DFT results

Q: What does r²SCAN give for YLaNi4Ga2 (space group P-6m2)?
A: The density is 7.224 g/cm³, the mean distance to the nearest neighbour is 2.520 Å, the lattice constant a is 4.137 Å, the lattice constant c is 9.336 Å and the mean distance from the La site to its 14 nearest neighbours is 3.202 Å.

Q: What does r²SCAN give for HfMo2VC4 (space group I4/mmm)?
A: The density is 9.280 g/cm³, the mean distance to the nearest neighbour is 2.157 Å, the lattice constant a is 4.392 Å, the lattice constant c is 8.710 Å and the mean distance from the Mo site to its 6 nearest neighbours is 2.190 Å.

Task: estimate the r²SCAN result for Hf2MoAu (space group Fm-3m).
Answer: density 14.56 g/cm³, mean distance to the nearest neighbour 2.887 Å, lattice constant a 6.668 Å and mean distance from the Hf site to its 8 nearest neighbours 2.887 Å

Task: estimate the GGA-PBEsol result for In6As2Se3S (space group C2).
Answer: density 6.616 g/cm³, mean distance to the nearest neighbour 2.814 Å, lattice constant a 6.968 Å, lattice constant b 12.13 Å, lattice constant c 6.968 Å and β of the conventional cell 109.2 °

Task: estimate the r²SCAN result for VMoSi4 (space group C2/m).
Answer: density 5.531 g/cm³, mean distance to the nearest neighbour 2.560 Å, lattice constant a 8.402 Å, lattice constant b 3.168 Å, lattice constant c 6.310 Å and β of the conventional cell 112.0 °

Q: What does r²SCAN give for HfTiZr2N (space group Pmmm)?
A: The density is 8.043 g/cm³, the mean distance to the nearest neighbour is 2.360 Å, the mean distance from Hf to its 2 nearest neighbours is 2.261 Å and the mean distance from Ti to its 2 nearest neighbours is 2.073 Å.

Q: What does r²SCAN give for Cs4OBrI (space group I4mm)?
A: The density is 3.942 g/cm³, the mean distance to the nearest neighbour is 3.134 Å, the lattice constant a is 5.835 Å, the lattice constant c is 18.66 Å and the mean distance from the Cs site to its first shell of neighbours is 2.875 Å.

Q: What does r²SCAN give for KInP2S6 (space group Imm2)?
A: The density is 2.630 g/cm³, the mean distance to the nearest neighbour is 2.281 Å, the lattice constant a is 7.019 Å, the lattice constant b is 9.016 Å, the lattice constant c is 8.147 Å and the mean distance from In to its 13 nearest neighbours is 3.560 Å.

Q: What does r²SCAN give for Zr6Mn2FeRh3 (space group Cmmm)?
A: The density is 8.440 g/cm³, the mean distance to the nearest neighbour is 2.772 Å, the lattice constant a is 4.566 Å, the lattice constant b is 13.69 Å, the lattice constant c is 6.432 Å and the mean distance from Mn to its 8 nearest neighbours is 2.757 Å.

Q: What does HSE give for SnZrCl6 (space group R-3)?
A: The density is 2.998 g/cm³, the mean distance to the nearest neighbour is 2.521 Å, the lattice constant a is 6.670 Å, the lattice constant c is 18.23 Å and the mean distance from the Cl site to its 2 nearest neighbours is 2.666 Å.

Task: estimate the r²SCAN result for SnPb3Se2Te2 (space group Fmm2).
Answer: density 7.366 g/cm³, mean distance to the nearest neighbour 3.007 Å, lattice constant a 8.943 Å, lattice constant b 12.65 Å, lattice constant c 9.196 Å and mean distance from Pb to its 6 nearest neighbours 3.202 Å

Q: What does HSE give for Pb2Sb2O4IBr (space group Pm)?
A: The density is 6.327 g/cm³, the mean distance to the nearest neighbour is 2.291 Å, the lattice constant a is 7.403 Å, the lattice constant b is 4.161 Å, the lattice constant c is 8.121 Å and the β of the conventional cell is 103.0 °.

Task: estimate the HSE result for Cd6TeS4Se (space group Cm).
Answer: density 5.077 g/cm³, mean distance to the nearest neighbour 2.583 Å, lattice constant a 7.398 Å, lattice constant b 12.83 Å, lattice constant c 6.957 Å and β of the conventional cell 90.00 °

Q: What does r²SCAN give for OsSi2 (space group Fm-3m)?
A: The density is 8.935 g/cm³, the mean distance to the nearest neighbour is 2.459 Å, the lattice constant a is 5.679 Å and the mean distance from the Os site to its 8 nearest neighbours is 2.459 Å.
In experiments on OsSi2 (orthorhombic, Cmce), the density is 9.66 g/cm³ (X-ray density, X-ray diffraction).

Task: estimate the r²SCAN result for Cd2NH (space group R-3m).
Answer: density 7.307 g/cm³, mean distance to the nearest neighbour 2.357 Å, lattice constant a 3.425 Å, lattice constant c 16.09 Å and mean distance from the Cd site to its 6 nearest neighbours 2.392 Å

Task: estimate the rVV10 result for TaZrS3Te (space group P3m1).
Answer: density 5.886 g/cm³, mean distance to the nearest neighbour 2.608 Å, lattice constant a 3.574 Å, lattice constant c 12.65 Å and mean distance from the Zr site to its 6 nearest neighbours 2.603 Å

Q: What does r²SCAN give for In5AsP2SO2 (space group Pmm2)?
A: The density is 4.674 g/cm³, the mean distance to the nearest neighbour is 2.299 Å, the lattice constant a is 3.917 Å, the lattice constant b is 12.32 Å, the lattice constant c is 5.706 Å and the mean distance from As to its 4 nearest neighbours is 2.607 Å.

Q: What does GGA-PBEsol give for HgYOSe (space group C2)?
A: The density is 7.749 g/cm³, the mean distance to the nearest neighbour is 2.360 Å, the lattice constant a is 5.471 Å, the lattice constant b is 5.396 Å, the lattice constant c is 11.45 Å and the β of the conventional cell is 102.7 °.

Q: What does r²SCAN give for pseudocubic Si3P4 (space group P-43m) (+1.5% biaxial strain in the (110) plane)?
A: The density is 2.578 g/cm³, the mean distance to the nearest neighbour is 2.278 Å, the shortest distance from Si to its first shell of neighbours is 2.275 Å, the longest distance from Si to its first shell of neighbours is 2.293 Å and the strain normal to the (110) plane is -0.514 %.

Q: What does r²SCAN give for BaRu2GeAs (space group I4mm)?
A: The density is 7.640 g/cm³, the mean distance to the nearest neighbour is 2.631 Å, the lattice constant a is 4.279 Å, the lattice constant c is 11.56 Å and the mean distance from the Ba site to its 22 nearest neighbours is 3.724 Å.

Task: estimate the r²SCAN+rVV10 result for ordered HfS1.25Te0.75 (space group P3m1).
Answer: density 6.814 g/cm³, mean distance to the nearest neighbour 2.655 Å, lattice constant a 3.739 Å, lattice constant c 25.30 Å and mean distance from the Hf site to its first shell of neighbours 2.640 Å

Task: estimate the HSE result for HfSn2GeO8 (space group P2/m).
Answer: density 7.468 g/cm³, mean distance to the nearest neighbour 1.986 Å, lattice constant a 4.674 Å, lattice constant b 3.126 Å, lattice constant c 9.383 Å and β of the conventional cell 90.53 °

Q: What does r²SCAN give for cubic LaFeO3 (space group Pm-3m)?
A: The density is 6.834 g/cm³, the mean distance to the nearest neighbour is 2.108 Å, the lattice constant a is 3.893 Å and the mean distance from the La site to its 12 nearest neighbours is 2.753 Å.
Experiment gives LaFeO3 (orthorhombic perovskite, Pbnm setting, Pnma) a density of 6.656 g/cm³ (X-ray density).

Task: estimate the r²SCAN result for ordered Ta2.5Nb0.5Ru (space group I4/mmm).
Answer: density 14.83 g/cm³, mean distance to the nearest neighbour 2.781 Å, lattice constant a 4.532 Å, lattice constant c 13.08 Å, mean distance from Ta to its 8 nearest neighbours 2.800 Å and mean distance from Nb to its 8 nearest neighbours 2.820 Å

Q: What does HSE give for ordered Sn0.8Ge0.2S (space group I4)?
A: The density is 4.861 g/cm³, the mean distance to the nearest neighbour is 2.656 Å, the lattice constant a is 9.129 Å, the lattice constant c is 5.802 Å and the mean distance from the S site to its 6 nearest neighbours is 2.901 Å.

Task: estimate the r²SCAN result for Zr2N (space group P-3m1).
Answer: density 6.627 g/cm³, mean distance to the nearest neighbour 2.281 Å, lattice constant a 3.288 Å, lattice constant c 5.259 Å and mean distance from the Zr site to its 3 nearest neighbours 2.281 Å

Task: estimate the r²SCAN result for SrPt2ZnCd (space group I-4m2).
Answer: density 10.25 g/cm³, mean distance to the nearest neighbour 2.766 Å, lattice constant a 4.257 Å, lattice constant c 11.72 Å and mean distance from the Cd site to its 8 nearest neighbours 2.847 Å

Q: What does r²SCAN give for CoCuSn4 (space group P4/mmm)?
A: The density is 8.037 g/cm³, the mean distance to the nearest neighbour is 2.697 Å, the lattice constant a is 4.436 Å, the lattice constant c is 6.272 Å and the mean distance from the Cu site to its 8 nearest neighbours is 2.746 Å.

Q: What does GGA-PBEsol give for Cs2RuClBr5 (space group I4mm)?
A: The density is 4.634 g/cm³, the mean distance to the nearest neighbour is 2.713 Å, the lattice constant a is 7.373 Å, the lattice constant c is 10.57 Å and the mean distance from the Ru site to its 6 nearest neighbours is 2.452 Å.

Task: estimate the r²SCAN result for Au3ZnGa2 (space group P4/mmm).
Answer: density 13.11 g/cm³, mean distance to the nearest neighbour 2.789 Å, lattice constant a 3.455 Å, lattice constant c 8.445 Å and mean distance from the Au site to its 8 nearest neighbours 2.814 Å

Q: What does r²SCAN give for Na4Be4AsP3 (space group I4mm)?
A: The density is 2.544 g/cm³, the mean distance to the nearest neighbour is 2.471 Å, the lattice constant a is 5.363 Å, the lattice constant c is 13.43 Å, the mean distance from P to its 4 nearest neighbours is 2.261 Å and the mean distance from As to its 4 nearest neighbours is 2.350 Å.

Q: What does r²SCAN give for MgScPtRh (space group F-43m)?
A: The density is 9.528 g/cm³, the mean distance to the nearest neighbour is 2.750 Å, the lattice constant a is 6.350 Å and the mean distance from the Rh site to its 8 nearest neighbours is 2.750 Å.